Calculated properties

| crystal | case | method | remark | result |
|---|---|---|---|---|
| Ti₅Si₃ film grown by thermal ALD from sequential Ti(C₆H₆)₂ and SiH₃CH₃ exposures, in that order, on Si/Ti-terminated Ti₅Si₃(0001) | doses: 10 Pa for 2 s then 100 Pa for 10 s, with 5 s purges | a mean-field microkinetic model on optB88-vdW//rev-vdW-DF2 (worse than guessing on published processes) | this model missed its lab check; growth from the precursor alone may be false; the model has no sink for the precursor's carbon, so any that stays limits growth; no growth of Ti5Si3; that may be false, as this functional puts deposition too far uphill; the lack of growth may be false, as a ligand can't leave in the model | net areal density of Si atoms added per cycle at 100 °C 0.00 atoms/nm²; net areal density of Ti atoms added per cycle at 100 °C 0.00 atoms/nm² |
| three-step thermal ALD cycle (Ti(C₆H₆)₂ / SiH₄ / H₂) depositing TiSi₂ on Si-terminated C49-TiSi₂(021) with axes a < c < b | doses: 10 Pa for 2 s then 100 Pa for 10 s then 100 Pa for 10 s, with 5 s purges | a mean-field microkinetic model on RPBE//rev-vdW-DF2 (worse than guessing on published processes) | this model missed its lab check; growth from the precursor alone may be false; the model has no sink for the precursor's carbon, so any that stays limits growth; no growth of TiSi2; that may be false, as this functional puts deposition too far uphill | net areal density of Si atoms added per cycle at 400 °C 0.00 atoms/nm²; net areal density of Ti atoms added per cycle at 400 °C 0.00 atoms/nm² |
| thermal ALD of TiSi on Si-terminated TiSi(210) (axes b < c < a) from Ti(N(CH3)2)3Cp, then SiH3Cl | doses: 10 Pa for 2 s then 100 Pa for 10 s, with 5 s purges | a mean-field microkinetic model on optB88-vdW//rev-vdW-DF2 (worse than guessing on published processes) | this model missed its lab check; the model has no sink for the precursor's carbon, so any that stays limits growth; no growth of TiSi, with solid SiC favoured; that may be false, as this functional puts deposition too far uphill | net areal density of Si atoms added per cycle at 100 °C 0.00 atoms/nm²; net areal density of Ti atoms added per cycle at 100 °C 0.00 atoms/nm²; net areal density of Si atoms added per cycle at 200 °C 0.00 atoms/nm²; net areal density of Ti atoms added per cycle at 200 °C 0.00 atoms/nm²; net areal density of Si atoms added per cycle at 300 °C 0.00 atoms/nm²; net areal density of Ti atoms added per cycle at 300 °C 0.00 atoms/nm² |
| thermal ALD of ZrSi2 on Si-terminated ZrSi2(021) (axes c < a < b) from ZrF4, then SiHCl3, then H2 | doses: 10 Pa for 2 s then 100 Pa for 10 s then 100 Pa for 10 s, with 5 s purges | a mean-field microkinetic model on optB88-vdW//rev-vdW-DF2 (worse than guessing on published processes) | this model missed its lab check; some by-products' volatility is assumed; saturation is unsure, as dense layers rebuild the surface; etching; that may be false, as this functional puts deposition too far uphill | net areal density of Si atoms added per cycle at 300 °C -0.46 atoms/nm²; net areal density of Zr atoms added per cycle at 300 °C -0.23 atoms/nm²; net areal density of Si atoms added per cycle at 400 °C -2.7 atoms/nm²; net areal density of Zr atoms added per cycle at 400 °C -1.4 atoms/nm² |